{"compound": "SrTa₄O₈", "space_group": "Pmm2", "method": "r²SCAN", "width of the spectral range with hyperbolic behavior [eV]": 0.29, "CIELAB chroma": 10, "CIELAB lightness": 46, "a* (+ red, − green)": 0.00, "b* value": -10, "plasma energy (minimum over polarisation directions) [eV]": 1.11}
{"compound": "PaMn₂", "space_group": "P6₃/mmc", "method": "r²SCAN", "width of the spectral range with hyperbolic behavior [eV]": 0.00, "CIELAB chroma": 5, "CIELAB lightness": 83, "a* (+ red, − green)": 1, "b* value": 4, "plasma energy (minimum over polarisation directions) [eV]": 2.29}
{"compound": "Li₃Sn₃Ge₂", "space_group": "P6₃/mcm", "method": "r²SCAN", "width of the spectral range with hyperbolic behavior [eV]": 0.00, "CIELAB chroma": 0.0, "CIELAB lightness": 93, "a* (+ red, − green)": 0.00, "b* value": 0.0, "plasma energy (minimum over polarisation directions) [eV]": 5.11}
{"compound": "Sc₂Te", "space_group": "Pnma", "method": "r²SCAN", "width of the spectral range with hyperbolic behavior [eV]": 0.00, "CIELAB chroma": 8, "CIELAB lightness": 69, "a* (+ red, − green)": 2, "b* value": 8, "plasma energy (minimum over polarisation directions) [eV]": 1.10}
{"compound": "Y₅Ru₂Bi", "space_group": "I4/mcm", "method": "r²SCAN", "width of the spectral range with hyperbolic behavior [eV]": 0.00, "CIELAB chroma": 3, "CIELAB lightness": 77, "a* (+ red, − green)": 1, "b* value": 3, "plasma energy (minimum over polarisation directions) [eV]": 2.31}
{"compound": "MgZr₃Ni₈", "space_group": "R3m", "method": "r²SCAN", "width of the spectral range with hyperbolic behavior [eV]": 0.00, "CIELAB chroma": 4, "CIELAB lightness": 82, "a* (+ red, − green)": 1, "b* value": 4, "plasma energy (minimum over polarisation directions) [eV]": 1.97}
{"compound": "Ca₃Y₂Te₃Se₂", "space_group": "R3m", "method": "r2SCAN+rVV10", "width of the spectral range with hyperbolic behavior [eV]": 0.48, "CIELAB chroma": 12, "CIELAB lightness": 46, "a* (+ red, − green)": 11, "b* value": -5, "planar-surface α_s [%]": 67}
{"compound": "Ho₃AsSeS", "space_group": "P6₃mc", "method": "r2SCAN+rVV10", "width of the spectral range with hyperbolic behavior [eV]": 0.00, "CIELAB chroma": 36, "CIELAB lightness": 62, "a* (+ red, − green)": 27, "b* value": 24, "plasma energy (minimum over polarisation directions) [eV]": 2.76}